Ru(0001) (clean surface), surface Ru atom (bonded to 9 Ru, and to C and Co of the adsorbate; level with the adsorbate-free surface's top heavy atom) beside intact adsorbed Co(CO)3(NO), coverage 0.99 per nm²
functional: PBEsol ΔSCF on r2SCAN+rVV10 geometries
remark: its lab check passed, but had no case like this; partly dissociated, with a bond stretched by over 18%
core-level Ru 3d5/2 binding energy (from the Fermi level, calibrated to one measured line): 279.72 eV
core-level Ru 3d5/2 binding-energy shift (relative to the substrate's own line): -0.27 eV